At the r2SCAN+rVV10, for the best-conducting or the mean polarisation level, Ba2Ni2Zn intermetallic (R-3m) shows an energy of the lowest plasmon for the best-conducting or the mean polarisation of 6.15 eV.

According to r2SCAN, for the best-conducting or the mean polarisation, Sc3Bi2Se (Fddd) (remark: above a zero of ε1 at 0.79 eV that is too damped to count) has an energy of the lowest plasmon for the best-conducting or the mean polarisation of 15.91 eV.

At the r2SCAN, for the best-conducting or the mean polarisation level, Nd2BiO2 (neodymium bismuth oxide) (I4/mmm) shows an energy of the lowest plasmon for the best-conducting or the mean polarisation of 2.15 eV.

At the r2SCAN, for the best-conducting or the mean polarisation level, Hf2Ta2Al3 intermetallic (P6/mmm) (remark: above a zero of ε1 at 0.47 eV that is too damped to count) shows an energy of the lowest plasmon for the best-conducting or the mean polarisation of 18.71 eV.